{"formula": "SbIr7", "sg": "Fm-3m", "xc": "SevenNet-0 (machine-learned potential)", "bulk modulus [GPa]": 314}
{"formula": "ReMn2Ga", "sg": "Fm-3m", "xc": "AM05", "bulk modulus [GPa]": 288}
{"formula": "LiMn2Rh3", "sg": "P4/mmm", "xc": "PET-OMat-S (machine-learned potential)", "bulk modulus [GPa]": 143}
{"formula": "Mn3Al2Ge", "sg": "Cmmm", "xc": "DFT-PBEsol", "bulk modulus [GPa]": 154}
{"formula": "ZrNb2C2", "sg": "Immm", "xc": "PET-MAD-S 1.6 (machine-learned potential)", "bulk modulus [GPa]": 187}
{"formula": "Mo4C3", "sg": "R-3m", "xc": "DFT-PBEsol", "bulk modulus [GPa]": 287}
{"formula": "Ti2CoNiGe2", "sg": "Pmc2_1", "case": "on the lattice of Ti2CoIrGe2", "xc": "DFT-PBEsol", "bulk modulus [GPa]": 137}
{"formula": "Fe2NiZnC", "sg": "P4/mmm", "xc": "PET-OMat-S (machine-learned potential)", "bulk modulus [GPa]": 191}